DFT results

HSE06 hybrid DFT run on BaNdO(BO3) [P-6m2] (remark: 4f levels left out) finished: theoretical band gap = 4.8 eV
time-dependent LDA run on tetragonal KSrTa2O6 [P4/mmm] finished: position of the main maximum of −Im(1/ε) in TD-DFT = 29.3 eV
r2SCAN meta-GGA run on monoclinic Cs2NaLi5S4 [Cm] finished: E_f = -1.4 eV atom⁻¹
r2SCAN meta-GGA run on hexagonal ScNbN2 [P63/mmc] finished: volume = 11 Å³/atom
r2SCAN meta-GGA run on orthorhombic Ti3B4 [Immm] finished: logarithmically averaged phonon energy ħω_log = 45.2 meV, electron–phonon coupling constant times mean square phonon energy in r2SCAN = 631 meV²
G0W0 with spin-orbit coupling run on monoclinic RuAsTe [P21/c] finished: theoretical band gap = 1.4 eV
r2SCAN meta-GGA run on rhombohedral Ru4AlSi3 [R3] finished: root mean square Fermi velocity = 3.25 10⁵ m/s
r2SCAN meta-GGA run on scheelite-type zirconium silicate finished: optical dielectric constant = 4.22, frequency of the softest optical mode at the Brillouin-zone center = 200 cm-1, highest phonon frequency at Γ with the non-analytical term correction = 1023 cm-1, mean wavenumber of the polar vibrational modes = 296 cm-1 [expt.: ZrSiO4 (phase not stated): electronic permittivity 3.8 (from refractive index squared)]
r2SCAN meta-GGA run on Na4SiO4 [P-1] finished: ε(0) = 6
r2SCAN+rVV10 run on tetragonal zinc telluride [P42/mnm] finished: magnetic moment = 0.0 μ_B/atom
r2SCAN+rVV10 run on cubic Sc3AlCl3 [Pm-3m] finished: magnetic moment = 0.0 μ_B/atom
DD-r2SCANH with spin-orbit coupling run on orthorhombic NaCu2NbS4 [Ama2] finished: theoretical band gap = 3.1 eV
optB86b-vdW run on tetradymite-type Hf2PTe2 finished: theoretical band gap = 0.0 eV
r2SCAN+rVV10 run on BiTeI [P3m1] finished: mass per unit volume = 6.68 g/cc, decomposition energy (negative if stable) = -31 meV/atom, cohesive energy = 2.58 eV atom⁻¹ [expt.: density 6.91 g/cm³]
r2SCAN meta-GGA run on CsSbSe2 [R-3m] finished: magnetic moment = 0.0 μ_B/atom
DD-r2SCANH with spin-orbit coupling run on monoclinic LiSbS2 [C2/m] finished: theoretical band gap = 2.4 eV